First-principles data

fcc aluminum; rev-vdW-DF2; elastic modulus C44 29.28 GPa; Poisson's ratio (Hill) 0.338; longitudinal wave velocity of the polycrystalline aggregate 6.339 km s⁻¹; aggregate shear-wave velocity VS 3.137 km s⁻¹; θD from the mean sound velocity 411.0 K [lab value: C44 28.4 GPa (cubic, single crystal), Poisson's ratio 0.34 (pure, soft), longitudinal speed of sound 6.38 km/s, transverse speed of sound 3111 m/s (isotropic, derived from tabulated elastic moduli), Debye temperature 398 K (calorimetric, fitted to heat capacity curve)]
rhombohedral NbWCSi (R3m, rhombohedral); MACE-MPA-0 (machine-learned potential); elastic modulus C44 56.14 GPa; Poisson's ratio (Hill) 0.343; longitudinal wave velocity of the polycrystalline aggregate 5.033 km s⁻¹; aggregate shear-wave velocity VS 2.459 km s⁻¹; θD from the mean sound velocity 346.3 K
trigonal AlGa3N2P2 (P3m1, trigonal); GGA-PBEsol; elastic modulus C44 51.91 GPa; Poisson's ratio (Hill) 0.279; estimated Vickers hardness (empirical correlation) 9.003 GPa; longitudinal wave velocity of the polycrystalline aggregate 6.624 km s⁻¹; aggregate shear-wave velocity VS 3.667 km s⁻¹; θD from the mean sound velocity 490.3 K
tetragonal Al5Ni (P4/mmm, tetragonal); MACE-MPA-0 (machine-learned potential); elastic modulus C44 30.97 GPa; Poisson's ratio (Hill) 0.349; longitudinal wave velocity of the polycrystalline aggregate 6.378 km s⁻¹; aggregate shear-wave velocity VS 3.068 km s⁻¹; θD from the mean sound velocity 416.4 K